First-principles data

crystal, symmetry, system, functional, remark, result
YAu2SnAl, #129, -, r2SCAN, -, formation energy -0.66 eV per atom
C28H26Sn2, #2, -, LDA, -, calculated band gap 0.92 eV
Pb2FeAsO6, #225, -, r2SCAN, not the ground state, net magnetic moment 0.50 μB per atom
TaPtS2Se2, Pm, -, r2SCAN+D3(BJ), -, density of states within about 0.2 eV of the Fermi level 0.512 states/eV per atom
ZrTeClI, #160, -, HSE06+D3(BJ), -, volume 28.4 Å³ per atom
As8Te3, #166, "-4.5% biaxial strain in the (0001) plane, other dimensions held", rev-vdW-DF2, doubtful: two programs disagree under rev-vdW-DF2, energy relative to the unstrained cell 45.81 meV/atom
BeCdHgSe3, #8, -, PBEsol, -, formation energy -0.48 eV per atom
BaCuSn2, #63, -, r2SCAN, -, elastic Debye temperature 234.5 K
LiAgAl2Se4, #82, -, PBEsol, -, formation energy -0.82 eV per atom
Ti2MnIr2PdIn2, #115, -, r2SCAN, -, formation energy -0.50 eV per atom
SrAu2GeO4, I222, -2% uniaxial strain along [010], HSE06, -, lattice constant a 5.728 Å; lattice constant b 6.485 Å; lattice constant c 7.252 Å; density 7.621 g/cm³; mean distance to the nearest neighbour 1.938 Å; shortest distance from Au to its first shell of neighbours 2.058 Å
CeAuGe, #186, -2.4% biaxial strain in the (11-20) plane, PBEsol, -, strain normal to the (11-20) plane 2.099 %